Calculations on the polar Pca2₁ phase of HfO2 with 50 cat.% Zr (zero stress, one Hf16Zr16O64 SQS supercell, coherent switching, oxygen moving across the cation planes, Pbcm pathway) with HSE06 on r2SCAN+rVV10 geometries (remark: not checked against measurements) yield a polarization switching barrier of 181.5 meV per formula unit.
With PBEsol, we obtain for w-GaN:Yb with Yb at 33.3% of cation sites (stress-free, one Ga32Yb16N48 SQS, homogeneous ferroelectric reversal along the path through the layered-hexagonal nonpolar reference) (remark: not checked against measurements) a polarization switching barrier of 218.8 meV per formula unit, a ΔE(reversed − initial), same dopant site occupancy of 1.3 meV per formula unit and a c-axis spontaneous polarization, half the polarization change on switching of 109.7 μC cm⁻².
With r2SCAN+rVV10, we obtain for Pca2₁ HfO2 with 3.12% La on cation sites and 1.56% F on anion sites (zero external stress, single Hf31LaO63F SQS cell, lowest-lying free (unconstrained) switching path found, 32-f.u. cell) (remark: not checked against measurements) a polarization switching barrier of 60.7 meV per formula unit.
With LDA, we obtain for w-GaN:Sc with Sc at 16.7% of cation sites ((0001) layer, +3% biaxial strain, one quasi-random Ga40Sc8N48 structure, lowest polarization-inversion path found with no constraint on the path, 48 formula units) (remark: not checked against measurements) a polarization switching barrier of 85.0 meV per formula unit.